DFT results

## stack of α-In2Se3-type Ga2Se3 (fourfold side up), α-In2Se3-type Ga2Se3 (fourfold side down) and α-In2Se3-type Ga2Se3 (fourfold side down) (bottom to top) in AcBbA BaAcB AbBcA stacking, sites lettered from the bottom, anions in capitals
r²SCAN+rVV10 results
remark: not checked against measurements; rough, as the gap is nearly or fully closed
binding energy per pair of adjacent layers: 15.90 meV/Å^2
electrostatic potential offset between vacuum plateaus (top minus bottom): -1148.5 mV
out-of-plane 2D polarization (positive upward): -10.169 pC/m

## aluminum (No. 225), Re_Al at the (111) intrinsic stacking fault
r²SCAN (VASP) results
remark: this method missed its lab check; the reference site may not be converged; no larger than its uncertainty
Δγ per 1% of sites (dilute random solution estimate): 3.1 mJ/m²